Simulation summary

crystal & symmetry & method & result \\
\hline
CsRb2NaF4 & Imm2 & HSE06 & heat of formation -2.66 eV per atom \\
In2Ga2NP2As & Pmm2 & PBEsol & atomic volume 20.5 Å3/atom \\
IrAsSe & P213 & PBEsol & Γ-point frequency of the computational cell's topmost phonon branch 278.4 1/cm \\
AlB3P3As & Pm & LDA & bulk elastic modulus 134 GPa \\